- CuAl2-type AgIn2, substitutional yttrium on the indium site, 1 in 16: HISS DOS near E_F (about ±0.4 eV) 0.325 states/eV per atom
- paolovite (Pd2Sn), substitutional indium on the tin site, 1 in 8: DFT-HSE06 DOS near E_F (about ±0.4 eV) 0.260 states/eV per atom